We ran r²SCAN on full-Heusler Fe2NbAl [Fm-3m] (at 300 K) and found that its phonon thermal conductivity is 51 W m⁻¹ K⁻¹, its phonon thermal conductivity of the isotopically pure crystal is 56 W m⁻¹ K⁻¹, its κph with boundary scattering for 100 nm grains is 28 W m⁻¹ K⁻¹, its thermal diffusivity of the lattice is 18 mm²/s, its constant-volume heat capacity is 2.85 MJ/(m³ K) and its Cv-weighted anharmonic phonon linewidth as % of frequency is 0.19.
When Th2B2C3 [Pnnm, #58] is calculated with r²SCAN + spin-orbit coupling (remark: The undoped crystal's own electrons and holes change the coefficient by 10 μV/K or more up to 10²¹ per cm³ at 300 K, up to 10²¹ at 600 K and up to 10²¹ at 900 K, and the second set's often at heavier doping and lower temperature too. Those values, of which some even have their sign reversed, hang on the overlap, and on giving electrons and holes the same relaxation time. r2SCAN can close a real gap. HSE06 gives these bands no gap), the conductivity-to-relaxation-time ratio (undoped, c direction, 300 K) is 140 ×10¹⁸ per Ω m s, the conductivity-to-relaxation-time ratio (undoped, c direction, 600 K) is 140 ×10¹⁸ per Ω m s and the conductivity-to-relaxation-time ratio (undoped, c direction, 900 K) is 150 ×10¹⁸ per Ω m s.
When gamma-CaP2O6 is calculated with r²SCAN, the stiffness coefficient c46 is -0.5 GPa.
When BaMo2O11Se2 [Cmc21, #36] is calculated with r²SCAN, the largest linear electro-optic coefficient is 12.0 pm/V, the max. electro-optic FOM (n³r) is 81.8 pm/V and the maximum electro-optic figure of merit n³r/ε (ε along the field) is 7.38 pm/V.
We ran HSE06 + spin-orbit coupling on positive charge carriers (holes) in alpha-ThP2O7 (remark: The holes are so heavy that they may hop rather than move in bands, which the calculation assumes) and found that its S (600 K, doping 1e+18 cm⁻³) is 823 uV/K, its S (600 K, doping 1e+19 cm⁻³) is 625 uV/K, its S (600 K, doping 1e+20 cm⁻³) is 426 uV/K and its S (600 K, doping 1e+21 cm⁻³) is 226 uV/K.
When BiAgBaSe3 [P21/m, #11] is calculated with HSE06 + spin-orbit coupling, the 600 K intrinsic carrier concentration is 6.7e+15 cm⁻³ and the 900 K intrinsic carrier concentration is 3e+17 cm⁻³.
We ran r²SCAN + spin-orbit coupling on holes in Ag5ScF8 [C2] (remark: The undoped crystal's own electrons and holes change the coefficient by 10 μV/K or more up to 10¹⁹ per cm³ at 900 K, and the second set's often at heavier doping and lower temperature too. Those values, of which some even have their sign reversed, hang on the gap, and on giving electrons and holes the same relaxation time. r2SCAN usually makes a gap too narrow. HSE06 gives these bands a gap of 2.71 eV; The holes are so heavy that they may hop rather than move in bands, which the calculation assumes) and found that its S (900 K, doping 1e+18 cm⁻³) is -332 uV/K, its S (900 K, doping 1e+19 cm⁻³) is 628 uV/K, its S (900 K, doping 1e+20 cm⁻³) is 468 uV/K and its S (900 K, doping 1e+21 cm⁻³) is 270 uV/K.
We ran r²SCAN on Ag2HgSiSeS3 [Cm] and found that its frequency of the strongest Raman-active phonon is 187 cm-1, its percentage of the total Raman spectral area in the strongest line is 17, its Raman efficiency (strongest line) is 1700 ×10⁻⁹ per cm per sr, its Raman scattering efficiency integrated over the whole spectrum is 9800 ×10⁻⁹ per cm per sr and its average high-frequency dielectric constant ε∞ is 7.26.
We ran PBEsol + spin-orbit coupling on NbIr [P4/mmm] and found that its high-energy cut-off of the phonon spectrum is 34 meV.
When CdC2H3PO3·H2O [Pmn21, #31] is calculated with r²SCAN+rVV10, the upper limit of the energy barrier to polarisation reversal is 483 meV per atom and the energy difference ΔE (non-polar reference minus polar structure) is 483 meV per atom.
We ran r²SCAN on B3AsO6 [C2] (at 300 K) and found that its a-axis lattice thermal conductivity of a single 100 nm grain is 4.6 W m⁻¹ K⁻¹, its lattice thermal conductivity along the b axis within a single 100 nm grain is 2.2 W m⁻¹ K⁻¹ and its κL ∥ c (within one 100 nm grain) is 2.6 W m⁻¹ K⁻¹.
We ran r²SCAN+rVV10 on Cu4ZrTe4 [I-42m] and found that its copper phonon band centre is 123 cm-1, its zirconium phonon band centre is 191 cm-1 and its tellurium phonon band centre is 119 cm-1.
We ran r²SCAN on ULi6O6 [R-3m, #166] and found that its Li RMS displacement per axis at 298 K is 0.112 Å, its U RMS displacement per axis at 298 K is 0.064 Å and its O RMS displacement per axis at 298 K is 0.089 Å.
When GdNaSe2 [R-3m, #166] is calculated with r²SCAN+rVV10, the specific heat capacity at constant volume cV (T = 298 K) is 0.285 J/g·K.
When GaPSe2S2 [P1] is calculated with r²SCAN+rVV10, the highest phonon frequency ω_max is 550 cm-1, the highest LO phonon frequency at Γ is 547 cm-1, the mean phonon frequency is 226 cm-1, the TD derived from the average phonon frequency is 434 K, the largest phonon band gap is 58 cm-1 and the E_ZPE is 42.1 meV per atom.
When wurtzite-derived Mg2SbN3 is calculated with r²SCAN (remark: signs depend on the cell's orientation), the electronic EO coefficient r33^el is -0.17 pm/V, the electronic EO coefficient r23^el is 0.13 pm/V, the electronic EO coefficient r42^el is 0.12 pm/V, the electronic EO coefficient r51^el is 0.68 pm/V and the electronic EO coefficient r13^el is 0.75 pm/V.